Formula, Space group, Method, Result
NiZrSnS3, Cmcm, r²SCAN+rVV10, interband part of Im ε(ω) at a photon energy of 0.5 eV 3.6; interband part of Im ε(ω) at a photon energy of 0.75 eV 2.4; interband part of Im ε(ω) at a photon energy of 1 eV 2.4; interband part of Im ε(ω) at a photon energy of 1.25 eV 4.0; interband part of Im ε(ω) at a photon energy of 1.5 eV 7.7; interband part of Im ε(ω) at a photon energy of 2 eV 19
GaMg₄Ca, "Pmma, no. 51", r²SCAN, interband part of Im ε(ω) at a photon energy of 0.5 eV 35; interband part of Im ε(ω) at a photon energy of 0.75 eV 34; interband part of Im ε(ω) at a photon energy of 1 eV 43; interband part of Im ε(ω) at a photon energy of 1.25 eV 54; interband part of Im ε(ω) at a photon energy of 1.5 eV 47; interband part of Im ε(ω) at a photon energy of 2 eV 24
Mg6PdPt2, P-3m1, r²SCAN, interband part of Im ε(ω) at a photon energy of 3 eV 8.0; interband part of Im ε(ω) at a photon energy of 5 eV 4.3
Sc8C3O, R-3m, r²SCAN, interband part of Im ε(ω) at a photon energy of 0.5 eV 22; interband part of Im ε(ω) at a photon energy of 0.75 eV 13; interband part of Im ε(ω) at a photon energy of 1 eV 15; interband part of Im ε(ω) at a photon energy of 1.25 eV 17; interband part of Im ε(ω) at a photon energy of 1.5 eV 16; interband part of Im ε(ω) at a photon energy of 2 eV 9.4
ordered Mg₂.₅Zn₀.₅In₄, "I4̄, no. 82", r²SCAN, interband part of Im ε(ω) at a photon energy of 0.5 eV 172; interband part of Im ε(ω) at a photon energy of 0.75 eV 119; interband part of Im ε(ω) at a photon energy of 1 eV 84; interband part of Im ε(ω) at a photon energy of 1.25 eV 62; interband part of Im ε(ω) at a photon energy of 1.5 eV 42; interband part of Im ε(ω) at a photon energy of 2 eV 22
MoPt6Cu, P4/mmm, r²SCAN, interband part of Im ε(ω) at a photon energy of 3 eV 18; interband part of Im ε(ω) at a photon energy of 5 eV 5.7
IrV₂B₂, "Pnnm, no. 58", r²SCAN, interband part of Im ε(ω) at a photon energy of 3 eV 17; interband part of Im ε(ω) at a photon energy of 5 eV 10
Pd₅Ni, "P4/mmm, no. 123", r²SCAN, interband part of Im ε(ω) at a photon energy of 3 eV 9.7; interband part of Im ε(ω) at a photon energy of 5 eV 5.1
Rh₂Ca₈Sr, "C2/m, no. 12", r²SCAN, interband part of Im ε(ω) at a photon energy of 3 eV 4.5; interband part of Im ε(ω) at a photon energy of 5 eV 2.6
Ag₄Sc₅La, "P4/mmm, no. 123", r²SCAN, interband part of Im ε(ω) at a photon energy of 0.5 eV 70; interband part of Im ε(ω) at a photon energy of 0.75 eV 38; interband part of Im ε(ω) at a photon energy of 1 eV 23; interband part of Im ε(ω) at a photon energy of 1.25 eV 17; interband part of Im ε(ω) at a photon energy of 1.5 eV 15; interband part of Im ε(ω) at a photon energy of 2 eV 11
TiNbSnC, P-3m1, r²SCAN, interband part of Im ε(ω) at a photon energy of 0.5 eV 54; interband part of Im ε(ω) at a photon energy of 0.75 eV 48; interband part of Im ε(ω) at a photon energy of 1 eV 38; interband part of Im ε(ω) at a photon energy of 1.25 eV 24; interband part of Im ε(ω) at a photon energy of 1.5 eV 21; interband part of Im ε(ω) at a photon energy of 2 eV 14
ZnPt₇Ca₂P₃, "I4̄m2, no. 119", r²SCAN, interband part of Im ε(ω) at a photon energy of 0.5 eV 30; interband part of Im ε(ω) at a photon energy of 0.75 eV 26; interband part of Im ε(ω) at a photon energy of 1 eV 41; interband part of Im ε(ω) at a photon energy of 1.25 eV 46; interband part of Im ε(ω) at a photon energy of 1.5 eV 39; interband part of Im ε(ω) at a photon energy of 2 eV 20
ZrV4Mn5, P4/mmm, r²SCAN, interband part of Im ε(ω) at a photon energy of 3 eV 22; interband part of Im ε(ω) at a photon energy of 5 eV 9.6
GaFe₂Ti₃, "P4/mmm, no. 123", r²SCAN, interband part of Im ε(ω) at a photon energy of 0.5 eV 55; interband part of Im ε(ω) at a photon energy of 0.75 eV 43; interband part of Im ε(ω) at a photon energy of 1 eV 27; interband part of Im ε(ω) at a photon energy of 1.25 eV 27; interband part of Im ε(ω) at a photon energy of 1.5 eV 30; interband part of Im ε(ω) at a photon energy of 2 eV 24
Sn₆Nb₆Sc, "P6/mmm, no. 191", r²SCAN, interband part of Im ε(ω) at a photon energy of 3 eV 15; interband part of Im ε(ω) at a photon energy of 5 eV 14
InAu₄Ca, "Cmcm, no. 63", r²SCAN, interband part of Im ε(ω) at a photon energy of 0.5 eV 103; interband part of Im ε(ω) at a photon energy of 0.75 eV 50; interband part of Im ε(ω) at a photon energy of 1 eV 34; interband part of Im ε(ω) at a photon energy of 1.25 eV 31; interband part of Im ε(ω) at a photon energy of 1.5 eV 26; interband part of Im ε(ω) at a photon energy of 2 eV 14
Ir₄MgSc₃, "R3̄m, no. 166", r²SCAN, interband part of Im ε(ω) at a photon energy of 0.5 eV 44; interband part of Im ε(ω) at a photon energy of 0.75 eV 15; interband part of Im ε(ω) at a photon energy of 1 eV 33; interband part of Im ε(ω) at a photon energy of 1.25 eV 31; interband part of Im ε(ω) at a photon energy of 1.5 eV 24; interband part of Im ε(ω) at a photon energy of 2 eV 13
AlZr3N2, P63/mmc, r²SCAN, interband part of Im ε(ω) at a photon energy of 3 eV 12; interband part of Im ε(ω) at a photon energy of 5 eV 5.6
PtIrMg₄Ge₂, "P6̄m2, no. 187", r²SCAN, interband part of Im ε(ω) at a photon energy of 3 eV 11; interband part of Im ε(ω) at a photon energy of 5 eV 8.6
Rh₄La₂Ge₃P, "P4̄m2, no. 115", r²SCAN, interband part of Im ε(ω) at a photon energy of 0.5 eV 63; interband part of Im ε(ω) at a photon energy of 0.75 eV 39; interband part of Im ε(ω) at a photon energy of 1 eV 34; interband part of Im ε(ω) at a photon energy of 1.25 eV 29; interband part of Im ε(ω) at a photon energy of 1.5 eV 19; interband part of Im ε(ω) at a photon energy of 2 eV 11
Zr6CuBi2, P-62m, r²SCAN, interband part of Im ε(ω) at a photon energy of 3 eV 13; interband part of Im ε(ω) at a photon energy of 5 eV 9.6
CeK₃F₈, "Pm3̄m, no. 221", r²SCAN, interband part of Im ε(ω) at a photon energy of 0.5 eV 2.2; interband part of Im ε(ω) at a photon energy of 0.75 eV 1.2; interband part of Im ε(ω) at a photon energy of 1 eV 0.18; interband part of Im ε(ω) at a photon energy of 1.25 eV 0.15; interband part of Im ε(ω) at a photon energy of 1.5 eV 0.08; interband part of Im ε(ω) at a photon energy of 2 eV 0.35
Pt₃PdCa₄, "P4/mmm, no. 123", r²SCAN, interband part of Im ε(ω) at a photon energy of 0.5 eV 63; interband part of Im ε(ω) at a photon energy of 0.75 eV 49; interband part of Im ε(ω) at a photon energy of 1 eV 55; interband part of Im ε(ω) at a photon energy of 1.25 eV 53; interband part of Im ε(ω) at a photon energy of 1.5 eV 30; interband part of Im ε(ω) at a photon energy of 2 eV 12
Ni₃Si₂, "Fdd2, no. 43", r²SCAN, interband part of Im ε(ω) at a photon energy of 0.5 eV 35; interband part of Im ε(ω) at a photon energy of 0.75 eV 47; interband part of Im ε(ω) at a photon energy of 1 eV 40; interband part of Im ε(ω) at a photon energy of 1.25 eV 31; interband part of Im ε(ω) at a photon energy of 1.5 eV 30; interband part of Im ε(ω) at a photon energy of 2 eV 21